Computed values

Task: estimate the r²SCAN+rVV10 result for the added Ni atom (originally bonded to 4 Cl) carrying 1 acac (the surface has 1 Cl fewer) on NiCl2 (10-14) with one NiCl2 unit added (periodic surface cell, 1.44 nm² in area).
Answer: Bader atomic charge of Ni 1.20 e, sum of the Bader charges of the ligands -0.56 e, distance the Ni atom is displaced outwards 0.63 Å, bond length from the Ni atom to its nearest bonded surface atom 2.24 Å and N_b(Ni–surface), remaining 2

Task: estimate the r2SCAN meta-GGA result for interstitial Ni in zinc-blende AlP in F-43m.
Answer: Bader charge of the Ni atom in charge state +2 0.37 e, Bader charge of the Ni atom in charge state +1 0.19 e and Bader charge of the Ni atom in charge state 0 -0.06 e

Q: What does r2SCAN meta-GGA give for the point defect Ni_i in sinoite (disilicon dinitride oxide)?
A: The Bader charge of the Ni atom in charge state +2 is 1.21 e, the Bader charge of the Ni atom in charge state +1 is 0.69 e, the Bader charge of the Ni atom in charge state 0 is 0.13 e, the Bader charge of the Ni atom in charge state -1 is -0.34 e and the Bader charge of the Ni atom in charge state -2 is -0.80 e.

Q: What does r2SCAN meta-GGA give for the point defect Ni_C in diamond (carbon) (remark: this charge state isn't settled)?
A: The Bader charge of the Ni atom in charge state 0 is 0.64 e.

Q: What does r2SCAN meta-GGA give for the point defect Ni_Al in YAG (yttrium aluminum garnet) (at the 16a Wyckoff position with 6 O nearest neighbours, average distance 1.92 Å)?
A: The Bader charge of the Ni atom in charge state +1 is 1.63 e, the Bader charge of the Ni atom in charge state 0 is 1.51 e and the Bader charge of the Ni atom in charge state -1 is 1.32 e.

Task: estimate the r2SCAN meta-GGA result for the point defect Ni_Ga in 3C-gallium(III) phosphide.
Answer: Bader charge of the Ni atom in charge state 0 0.45 e, Bader charge of the Ni atom in charge state -1 0.39 e, Bader charge of the Ni atom in charge state -2 0.21 e and Bader charge of the Ni atom in charge state -3 0.03 e

Q: What does r2SCAN meta-GGA give for the point defect Ni_Ba in tetragonal barium titanium oxide in No. 99 (remark: the perfect host is probably unstable at 0 K; this charge state isn't settled)?
A: The Bader charge of the Ni atom in charge state 0 is 1.02 e.

Task: estimate the r2SCAN meta-GGA result for Ni on Mg's site in MgO in Fm-3m.
Answer: Bader charge of the Ni atom in charge state +2 1.51 e, Bader charge of the Ni atom in charge state +1 1.39 e, Bader charge of the Ni atom in charge state 0 1.21 e and Bader charge of the Ni atom in charge state -1 0.64 e

Q: What does r²SCAN+rVV10 give for a top Ni atom (originally bonded to 5 F) carrying 2 CH3 (the surface has 2 F fewer) on NiF2(110) slab (periodic surface cell, 1.20 nm² in area) (remark: includes a rearrangement of the surface)?
A: The Bader atomic charge of Ni is 0.77 e, the sum of the Bader charges of the ligands is -0.21 e, the distance the Ni atom is displaced outwards is 0.11 Å, the bond length from the Ni atom to its nearest bonded surface atom is 1.97 Å and the N_b(Ni–surface), remaining is 2.